First-principles data

A complex of a substitutional S impurity at the O site and a substitutional Ga impurity at the Si site in quartz (silica) (P3_221) (charge +2, C1 symmetry, local vibrational mode: the only one, mainly a stretch of O-S, in a phonon gap) was studied in HSE06 at r2SCAN's lattice (remark: its lab check passed, but had no case like this; may lie within the host's longitudinal optical band), where its harmonic vibrational frequency equals 937 cm^-1.